compound	system	functional	remark	result
tetragonal (P42/nmc) HfO2 with N on 9.38% of the anion sites and compensating vacancies on 4.69% of the O sites	stress-free, Hf32O55N6 cell	DFT-r2SCAN	the same calculation in r2SCAN+rVV10 missed its lab check; the tetragonal cell is distorted, and is tetragonal only on average; the cell is held, and may deform if free; functionals disagree widely; the atoms moved further after the cell was relaxed, which leaves some stress	mean static permittivity (at fixed strain) 34.7; lowest principal static permittivity (at fixed strain) 21.9; middle principal static permittivity (at fixed strain) 31.3; highest principal static permittivity (at fixed strain) 50.9
perovskite SrTiO<sub>3</sub>:Ba (4 Ba_Sr per 8 f.u.)	one quasi-random cell, (001) film at +2% biaxial strain, space group Ama2, pseudocubic axes a ≤ b, single domain at 0 K and fixed strain	DFT (LDA)	the same calculation in r2SCAN+rVV10 missed its lab check; for one orientation of the dopants; the cell is polar, so this may be a frozen ferroelectric's response; omits the quantum motion that keeps real SrTiO3 non-polar	mean static permittivity 67.2; static permittivity normal to the film 95.2; static permittivity along a 53.2; static permittivity along b 53.2; static permittivity along c 95.2
perovskite BaTiO<sub>3</sub> supercell of 8 formula units with 1 Ti replaced by Ga and another 1 by Nb	lowest arrangement found, stress-free, space group Cm, pseudocubic axes a ≤ b ≤ c, single domain at 0 K and fixed strain	DFT-PBEsol	the same calculation in r2SCAN+rVV10 missed its lab check; the cell is polar, so this may be a frozen ferroelectric's response	mean static permittivity 69.6; static permittivity along a 83.6; static permittivity along b 83.6; static permittivity along c 41.5
t-phase (P42/nmc) Hf<sub>0.25</sub>Zr<sub>0.75</sub>O<sub>2</sub> with an uncompensated O-vacancy concentration of 4.69% of O sites	stress-free, one quasi-random Zr24Hf8O61 cell	DFT-r2SCAN	the same calculation in r2SCAN+rVV10 missed its lab check	mean static permittivity (at fixed strain) 63.7; lowest principal static permittivity (at fixed strain) 18.6; middle principal static permittivity (at fixed strain) 83.4; highest principal static permittivity (at fixed strain) 89.3
tetragonal ZrO<sub>2</sub> in P42/nmc with Al at 12.5% and Ti at 6.25% of the cation sites and O vacancies at 3.12% of the O sites for charge neutrality	stress-free, one quasi-random Zr26Al4Ti2O62 cell	DFT-r2SCAN	the same calculation in r2SCAN+rVV10 missed its lab check; the tetragonal cell is distorted, and is tetragonal only on average	mean static permittivity (at fixed strain) 30.1; lowest principal static permittivity (at fixed strain) 18.9; middle principal static permittivity (at fixed strain) 33.1; highest principal static permittivity (at fixed strain) 38.4
Sc-doped, O-deficient tetragonal HfO<sub>2</sub> (P42/nmc) with Sc on 6.25% of cation sites and compensating vacancies on 1.56% of O sites	clamped to the polar phase's (001) plane at -1% biaxial strain, in its own lowest orientation, one quasi-random Hf30Sc2O63 cell	DFT-r2SCAN	the same calculation in r2SCAN+rVV10 missed its lab check; functionals disagree widely	mean static permittivity (at fixed strain) 74.8; static permittivity normal to the film (at fixed strain, with its fourfold axis in the film's plane) 113.5; lowest principal static permittivity (at fixed strain) 17.8; middle principal static permittivity (at fixed strain) 84.0; highest principal static permittivity (at fixed strain) 122.7
perovskite SrTiO<sub>3</sub>:Zr (6 Zr_Ti per 8 f.u.)	one quasi-random cell, stress-free, space group P21, pseudocubic axes a ≤ b ≤ c, single domain at 0 K and fixed strain	DFT (LDA)	the same calculation in r2SCAN+rVV10 missed its lab check; the cell is polar, so this may be a frozen ferroelectric's response; omits the quantum motion that keeps real SrTiO3 non-polar	mean static permittivity 43.9; static permittivity along a 51.6; static permittivity along b 44.8; static permittivity along c 35.4
Sc-doped, O-deficient tetragonal ZrO<sub>2</sub> (P42/nmc) with Sc on 12.5% of cation sites and compensating vacancies on 3.12% of O sites	stress-free, one quasi-random Zr28Sc4O62 cell	DFT-HSE06	the same calculation in r2SCAN+rVV10 missed its lab check	mean static permittivity (at fixed strain) 35.3; lowest principal static permittivity (at fixed strain) 21.8; middle principal static permittivity (at fixed strain) 38.1; highest principal static permittivity (at fixed strain) 45.9
P21/c HfO<sub>2</sub> with 9.38% of the cations replaced by Mn, charge-balanced by O vacancies at 4.69% site concentration	stress-free, one quasi-random Hf29Mn3O61 cell	DFT-HSE06	-	mean static permittivity (at fixed strain) 16.4; lowest principal static permittivity (at fixed strain) 14.5; middle principal static permittivity (at fixed strain) 17.0; highest principal static permittivity (at fixed strain) 17.6
Ga-doped, O-deficient tetragonal ZrO<sub>2</sub> (P42/nmc) with Ga on 12.5% of cation sites and compensating vacancies on 3.12% of O sites	clamped to the polar phase's (001) plane at -2% biaxial strain, in its own lowest orientation, one quasi-random Zr28Ga4O62 cell	r2SCAN+rVV10	this method missed its lab check; the tetragonal cell is distorted, and is tetragonal only on average	mean static permittivity (at fixed strain) 28.0; static permittivity normal to the film (at fixed strain, with its fourfold axis along the film's normal) 24.5; lowest principal static permittivity (at fixed strain) 24.4; middle principal static permittivity (at fixed strain) 28.1; highest principal static permittivity (at fixed strain) 31.5
Ca-doped polar orthorhombic (Pca2_1) ZrO<sub>2</sub> with Ca on 3.12% of cation sites, compensating vacancies on 1.56% and uncompensated vacancies on 3.12% of the O sites	stress-free, one quasi-random Zr31CaO61 cell	r2SCAN+rVV10	not checked against measurements	mean static permittivity (at fixed strain) 26.0; mean optical permittivity 5.41; static permittivity along the long axis a (at fixed strain) 21.6; static permittivity along b (at fixed strain) 26.4; static permittivity along the polar axis c (at fixed strain) 30.0
tetragonal Hf<sub>0.5</sub>Zr<sub>0.5</sub>O<sub>2</sub> in P42/nmc with Al at 6.25% and Gd at 6.25% of the cation sites and O vacancies at 3.12% of the O sites for charge neutrality	stress-free, one quasi-random Hf14Zr14Al2Gd2O62 cell	DFT-HSE06	the same calculation in r2SCAN+rVV10 missed its lab check; the tetragonal cell is distorted, and is tetragonal only on average	mean static permittivity (at fixed strain) 26.9; lowest principal static permittivity (at fixed strain) 23.3; middle principal static permittivity (at fixed strain) 26.8; highest principal static permittivity (at fixed strain) 30.8
tetragonal (P42/nmc) HfO2 with Sn on 37.5% of the cation sites	stress-free, one quasi-random Hf20Sn12O64 cell	DFT-r2SCAN	the same calculation in r2SCAN+rVV10 missed its lab check; the tetragonal cell is distorted, and is tetragonal only on average; linear only in small fields	mean static permittivity (at fixed strain) 31.3; lowest principal static permittivity (at fixed strain) 16.2; middle principal static permittivity (at fixed strain) 35.8; highest principal static permittivity (at fixed strain) 42.0
perovskite SrTiO<sub>3</sub>:Sn (4 Sn_Ti per 8 f.u.)	one quasi-random cell, stress-free, space group Cc, pseudocubic axes a ≤ b ≤ c, single domain at 0 K and fixed strain	r2SCAN+rVV10 with PBEsol's Born charges and ε∞	this method missed its lab check; a very soft mode makes the permittivity uncertain along one axis; the cell is polar, so this may be a frozen ferroelectric's response; omits the quantum motion that keeps real SrTiO3 non-polar	mean static permittivity 69.3; static permittivity along a 136; static permittivity along b 35.9; static permittivity along c 35.9
Ba-doped polar orthorhombic Hf<sub>0.5</sub>Zr<sub>0.5</sub>O<sub>2</sub> (Pca2₁) with Ba on 3.12% of cation sites and charge-compensating vacancies on 1.56% of O sites	(001) film at -2% biaxial strain, one quasi-random Zr16Hf15BaO63 cell	DFT-PBEsol	not checked against measurements	mean static permittivity (at fixed strain) 23.0; static permittivity normal to the film (at fixed strain) 25.1; mean optical permittivity 5.33; static permittivity along the long axis a (at fixed strain) 20.2; static permittivity along b (at fixed strain) 23.7; static permittivity along the polar axis c (at fixed strain) 25.1
SrTiO<sub>3</sub> with the perovskite structure	(111) film at -1% biaxial strain, space group C2/c, pseudocubic axes a ≤ b ≤ c, single domain at 0 K and fixed strain	r2SCAN+rVV10 with PBEsol's Born charges and ε∞	this method missed its lab check; a very soft mode makes the permittivity uncertain normal to the film; functionals disagree over twofold along one direction; functionals disagree on whether it's polar; the soft mode is very sensitive to the pseudopotentials; its symmetry isn't settled; omits the quantum motion that keeps real SrTiO3 non-polar	mean static permittivity 780; static permittivity normal to the film 1230; static permittivity along a 860; static permittivity along b 860; static permittivity along c 610
Gd,Si-codoped m-HfO<sub>2</sub> (P21/c), 12.5% Gd and 6.25% Si per cation site, compensating V_O on 3.12% of O sites	stress-free, one quasi-random Hf26Gd4Si2O62 cell	DFT-r2SCAN	-	mean static permittivity (at fixed strain) 17.1; lowest principal static permittivity (at fixed strain) 14.7; middle principal static permittivity (at fixed strain) 17.3; highest principal static permittivity (at fixed strain) 19.2
monoclinic HfO<sub>2</sub>, space group P21/c, with Al on 3.12% and V on 3.12% of cation sites	stress-free, one quasi-random Hf30AlVO64 cell	DFT (LDA)	-	mean static permittivity (at fixed strain) 18.6; lowest principal static permittivity (at fixed strain) 14.9; middle principal static permittivity (at fixed strain) 19.5; highest principal static permittivity (at fixed strain) 21.4
rutile TiO<sub>2</sub> supercell (8 formula units) containing 1 oxygen vacancy and 1 Mg substituting for Ti	lowest arrangement found, (001) film at -2% biaxial strain, space group Cm, the ideal rutile cell's axes a ≤ b, single domain at 0 K and fixed strain	DFT-PBEsol	the same calculation in r2SCAN+rVV10 missed its lab check; the cell is polar, so this may be a frozen ferroelectric's response; undoped rutile TiO2 comes out much too soft	mean static permittivity 94.7; static permittivity normal to the film 106; static permittivity along a 89.2; static permittivity along b 89.2; static permittivity along c 106
Ce:HfO<sub>2</sub> (monoclinic P21/c, 12.5% cation substitution, dopants clustered on adjacent sites)	stress-free, Hf28Ce4O64 cell	DFT-r2SCAN	-	mean static permittivity (at fixed strain) 19.9; lowest principal static permittivity (at fixed strain) 16.9; middle principal static permittivity (at fixed strain) 20.2; highest principal static permittivity (at fixed strain) 22.7
P21/c ZrO<sub>2</sub> with 6.25% of the cations replaced by In, charge-balanced by O vacancies at 1.56% site concentration	clamped to the polar phase's (111) plane at +2% biaxial strain, in its own lowest orientation, one quasi-random Zr30In2O63 cell	r2SCAN+rVV10	not checked against measurements	mean static permittivity (at fixed strain) 20.8; static permittivity normal to the film (at fixed strain, with its long axis at about 55° to the film's normal, its twofold axis at about 55° to the film's normal and the normal within its obtuse angle) 21.4; mean optical permittivity 4.98; lowest principal static permittivity (at fixed strain) 18.1; middle principal static permittivity (at fixed strain) 21.7; highest principal static permittivity (at fixed strain) 22.8
cation-anion co-doped m-ZrO<sub>2</sub> (P21/c), Sc on 3.12% of cation sites, Cl on 1.56% of anion sites	stress-free, one quasi-random Zr31ScO63Cl cell	DFT-PBEsol	-	mean static permittivity (at fixed strain) 21.1; lowest principal static permittivity (at fixed strain) 17.2; middle principal static permittivity (at fixed strain) 22.1; highest principal static permittivity (at fixed strain) 24.0
TiO<sub>2</sub> (rutile phase, 8-f.u. supercell, 1 Ti replaced with Sn)	(110) film at -2% biaxial strain, space group C2/m, the ideal rutile cell's axes a ≤ b, single domain at 0 K and fixed strain	DFT-PBEsol	the same calculation in r2SCAN+rVV10 missed its lab check; undoped rutile TiO2 comes out much too soft	mean static permittivity 75.9; static permittivity normal to the film 76.8; static permittivity along a 74.6; static permittivity along b 74.6; static permittivity along c 78.3
polar orthorhombic (Pca21) ZrO2 with Sc on 6.25% of the cation sites and compensating vacancies on 1.56% of the O sites	(111) film at +2% biaxial strain, one quasi-random Zr30Sc2O63 cell	DFT-r2SCAN	not checked against measurements	mean static permittivity (at fixed strain) 29.7; static permittivity normal to the film (at fixed strain) 28.4; mean optical permittivity 4.96; static permittivity along the long axis a (at fixed strain) 22.5; static permittivity along b (at fixed strain) 31.2; static permittivity along the polar axis c (at fixed strain) 35.5